First-principles data

With LDA, we obtain for Te-site Au (6-fold site) in O9Te4 (space group R-3) (on 1 of 8 sublattice sites) a theoretical widest DOS gap near the Fermi level EF of 1.458 eV and a theoretical energy separation between the highest filled and lowest empty states of 0.000 eV. With HSE06, we obtain for the point defect As_N (site 2 of 2) in LiCaGaN2 (space group P2_1/c) (on 1 of 16 sublattice sites) an energy of substitution of 1.95 eV. Calculations on BaFe2Se4(101) (space group I4/m) (4.3 Å thick film) with TASK (remark: not the ground state; doubtful) yield a DOS within ~0.2 eV of EF of 0.809 states/eV per atom. Calculations on Cd3HgZn2Te6 (space group P1) with GW (G0W0 from r2SCAN) yield a theoretical widest DOS gap near the Fermi level EF of 1.231 eV and a theoretical energy separation between the highest filled and lowest empty states of 1.231 eV. Calculations on Sc2GaAl2N5 (space group R-3m) with PBEsol yield a K0 of 232 GPa. With SCAN, we obtain for Ti2GeN (space group P6_3/mmc) a DOS within ~0.4 eV of EF of 0.503 states/eV per atom. Calculations on a neutral O interstitial in Mg6CrMnO8 (space group P4/mmm) (32-atom cell) with r2SCAN+rVV10 yield a DOS within ~0.4 eV of EF of 0.044 states/eV per atom, a near-EF spin polarization of 99.99 %, a total magnetization of the cell of 16 Bohr magnetons and a highest spin moment of any atom of 4.218 Bohr magnetons. Calculations on W substituting for Ta (next to 6 N) in Ta2Nb4CN5 (space group Pmm2) (1 in 8) with PBEsol yield an energy of substitution of 1.29 eV.